Calculated properties

Mn3Ti5Ge4 (No. 12); GGA-PBEsol; bulk modulus B 151 GPa
MgSb2 (No. 71); GGA-PBEsol; bulk modulus B 56 GPa
FeRuHfSc (No. 216); MACE-MPA-0 (machine-learned potential); bulk modulus B 168 GPa
InTiHf2C (No. 123); GGA-PBEsol; bulk modulus B 156 GPa
ZnHg2CdTe4 (No. 156); GGA-PBEsol; bulk modulus B 43 GPa
BaP4 (P21/c); PET-OMAD-S (machine-learned potential) (remark: doubtful: it relaxed to a cell whose proportions differ from the given one's by over 8%); bulk modulus B 36 GPa
AlTaZrC (No. 187); PET-MAD-S 1.6 (machine-learned potential); bulk modulus B 137 GPa
Zn2MgBeS4 (No. 111); GGA-PBEsol; bulk modulus B 77 GPa
P2Se (No. 11); PET-MAD-S 1.6+D3(BJ) (machine-learned potential); bulk modulus B 28 GPa
TaNb2Au3 (P4/mmm); GGA-PBEsol; bulk modulus B 207 GPa
V6WSi (Pm-3); HSE; bulk modulus B 220 GPa
GaTa2B (No. 194); PET-OMat-S (machine-learned potential); bulk modulus B 166 GPa
Cd6S5Se (No. 157); Stillinger-Weber (force field); bulk modulus B 60 GPa
InAl2As2Bi (No. 156); PBEsol+D3; bulk modulus B 58 GPa
CoTaGe (No. 186); HSE; bulk modulus B 203 GPa
Lu2YMgO (No. 123); GGA-PBEsol; bulk modulus B 79 GPa
GaAg2LaS4 (No. 82); MACE-MPA-0 (machine-learned potential); bulk modulus B 46 GPa
VTaSi4 (No. 8); PET-MAD-S 1.6 (machine-learned potential) (remark: doubtful: the cell is unstable against strain in DFT); bulk modulus B 131 GPa
InAg2Ti (No. 99); GGA-PBEsol; bulk modulus B 111 GPa
ZnSn2Mg3O6 (No. 6); r2SCAN+rVV10; bulk modulus B 114 GPa
LuTaN2O (Pmc21); GGA-PBEsol; bulk modulus B 171 GPa
Bi2Sr3S4Te2 (No. 166); HSE06+D3(BJ); bulk modulus B 49 GPa
CuAu-type InCuS2; LDA; bulk modulus B 85 GPa [measured: InCuS2 (chalcopyrite, I-42d): bulk modulus = 71.1 GPa]
YAg3Ge (P4mm); HSE; bulk modulus B 73 GPa
GaHf4Si (No. 97); MACE-MPA-0 (machine-learned potential); bulk modulus B 138 GPa
PbLaS2Cl (No. 11); SevenNet-0+D3(BJ) (machine-learned potential); bulk modulus B 18 GPa
PtSrSi2 (No. 166); GGA-PBEsol; bulk modulus B 88 GPa
Ge5Sb3 (No. 221); vdW-DF; bulk modulus B 50 GPa
LaRh2GaGe (I4mm); GGA-PBEsol; bulk modulus B 126 GPa
GaAuSr4 (No. 123); HSE; bulk modulus B 20 GPa
Cr2FeIr9 (P-3m1); GGA-PBEsol; bulk modulus B 336 GPa
Bi3Rh4Nb4Sb (No. 215); PET-OMat-S (machine-learned potential); bulk modulus B 123 GPa